{"compound": "YPSe4", "space_group": "P-1", "system": "2D form, 2-layer stack", "method": "r2SCAN+D3(BJ)-ATM", "conduction band minimum below the vacuum level [eV]": 4.5}
{"compound": "NiMg4O5(100) surface", "space_group": "C2/m", "system": "12.8-Å-thick slab", "method": "HSE06", "conduction band minimum below the vacuum level [eV]": 3.6}
{"compound": "HgAg2SI2(100) surface", "space_group": "Cmc2_1", "system": "20.3-Å-thick slab", "method": "PBEsol", "conduction band minimum below the vacuum level [eV]": 4.4}
{"compound": "NbK3Se2Te2(110) surface", "space_group": "Fmm2", "system": "8.1-Å-thick slab", "method": "r2SCAN+D3(BJ)", "conduction band minimum below the vacuum level [eV]": 3.6}
{"compound": "SiC", "space_group": "R3m", "system": "sheet, 2 layers", "experiment": "SiC (6H, P63mc): electron affinity 3.9 eV", "method": "TASK", "remark": "doubtful", "conduction band minimum below the vacuum level [eV]": 2.0}
{"compound": "AsP3", "space_group": "Pm", "system": "sheet, 2 layers", "method": "SCAN+rVV10", "remark": "doubtful", "conduction band minimum below the vacuum level [eV]": 4.1}
{"compound": "ScYO3(10-11) surface", "space_group": "R-3", "system": "13.6-Å-thick slab", "method": "PBEsol", "conduction band minimum below the vacuum level [eV]": 1.5}
{"compound": "PbKP(11-20) surface", "space_group": "P6_3mc", "system": "8.3-Å-thick slab", "method": "LDA", "conduction band minimum below the vacuum level [eV]": 2.9}
{"compound": "GdKS2(11-20) surface", "space_group": "R-3m", "system": "4.0-Å-thick slab", "method": "r2SCAN", "conduction band minimum below the vacuum level [eV]": 2.1}
{"compound": "Sn3Ge2S5Se5", "space_group": "Cm", "system": "sheet, 1 layer", "method": "PBEsol+D3(BJ)", "remark": "doubtful", "conduction band minimum below the vacuum level [eV]": 5.3}
{"compound": "AcOH(110) surface", "space_group": "F-43m", "system": "4.1-Å-thick slab", "method": "SCAN", "conduction band minimum below the vacuum level [eV]": 0.8}
{"compound": "Al2O3(010) surface", "space_group": "C2/c", "system": "8.6-Å-thick slab", "experiment": "Al2O3 (amorphous): electron affinity 3 eV", "method": "LDA", "conduction band minimum below the vacuum level [eV]": 3.7}